Calculated properties

Task: estimate the r2SCAN+rVV10 result for H2 adsorbed on α-cristobalite SiO2(101) with 4.9 Si-CH3 per nm² (coverage 0.61 per nm², intact) (remark: not checked against measurements).
Answer: energy of adsorption, negative when adsorption is favorable -0.05 eV

Task: estimate the RPBE-D3//r2SCAN+rVV10 result for H2Se adsorbed on the fluorinated α-Al2O3(0001) surface with a bridging F density of 15.3 nm⁻² (coverage 0.73 per nm², intact) (remark: not checked against measurements).
Answer: energy of adsorption, negative when adsorption is favorable -0.17 eV

Task: estimate the r2SCAN+rVV10 result for octafluorocyclobutane adsorbed on Si(110), with one H on each top Si atom (coverage 0.80 per nm², intact) (remark: not checked against measurements).
Answer: energy of adsorption, negative when adsorption is favorable -0.28 eV